DFT results

Crystal	Space group	System	Functional	Result
AgNiPtO4	Imma, no. 74	-	r2SCAN+U	formation energy -0.7 eV/atom
Yb	Im-3m, no. 229	-	r²SCAN	Yb-5d N(EF) per eV per Yb atom 0.48; Yb-4f N(EF) per eV per Yb atom 0.44
Sc3MgIr4	R-3m, no. 166	193Ir Mössbauer spectroscopy	r²SCAN	average Mössbauer isomer shift (IS) referenced to iridium metal 0.78 mm/s
CaZn5Al7	Imm2, no. 44	-	r²SCAN	⟨V_Bader⟩(Ca) 14.0 Å3; ⟨V_Bader⟩(Zn) 17.9 Å3; ⟨V_Bader⟩(Al) 16.0 Å3
SrAu5Al3	Cmcm, no. 63	-	r²SCAN	spectral reflectance R(λ) at 450 nm 57 %; spectral reflectance R(λ) at 550 nm 68 %; spectral reflectance R(λ) at 633 nm 69 %; spectral reflectance R(λ) at 650 nm 69 %
CaMnRuO6	P312, no. 149	-	r2SCAN+U	CIELAB lightness L* 62; CIELAB a* 3; b* 9; CIE 1976 a,b chroma 10
EuPt2Si2	I4/mmm, no. 139	-	r²SCAN	number of electrons in occupied 3p states per Si atom 2.8; normalized first moment of the occupied Si 3p projected density of states about EF -4.18 eV
Tl3HfF7	R3m, no. 160	-	r²SCAN	modulus of rigidity (G) 9.6 GPa; Young's modulus 26.2 GPa; Poisson's ratio ν 0.36; density ρ 7.42 g cm⁻³; bulk modulus B 32.0 GPa; universal elastic anisotropy (AU) 2.8